First-principles data

Q: What does HSE06 give for a (100)-oriented Zr4TaC4 surface (No. 87) (t_film = 3.6 Å)?
A: The electron work function is 3.07 eV.

Q: What does r2SCAN give for a (001)-oriented Pd4Ag5 surface (No. 139) (t_film = 4.0 Å) (remark: doubtful: the k-mesh, or the interpolation on it, may be too coarse)?
A: The electron work function is 4.61 eV.